Simulation summary

TaNb3VN5 (R3m), at 8 GPa by DFT (r2SCAN) -> lattice constant a 3.058 Å, lattice constant c 37.40 Å, density 9.550 g/cm³, mean distance to the nearest neighbour 2.141 Å, shortest distance from N to its first shell of neighbours 2.059 Å, longest distance from N to its first shell of neighbours 2.216 Å
Ti3CrMo2N6 (P-6), -0.75% biaxial strain in the (0001) plane by DFT-PBEsol -> lattice constant a 4.962 Å, lattice constant c 5.552 Å, density 6.613 g/cm³, mean distance to the nearest neighbour 1.978 Å, shortest distance from Cr to its first shell of neighbours 2.028 Å, longest distance from Cr to its first shell of neighbours 2.028 Å
NiCu (C2/m) by DFT-PBE -> lattice constant a 8.345 Å, lattice constant b 2.520 Å, lattice constant c 4.388 Å, density 8.932 g/cm³, mean distance to the nearest neighbour 2.480 Å, β of the conventional cell 99.96 °
CaH12O6Br2 (P321) by DFT-PBEsol -> lattice constant a 8.011 Å, lattice constant c 3.943 Å, density 2.333 g/cm³, mean distance to the nearest neighbour 1.189 Å [lab value: a = 8.164, c = 4.016 Å (single crystal, X-ray diffraction), density 2228 kg/m³]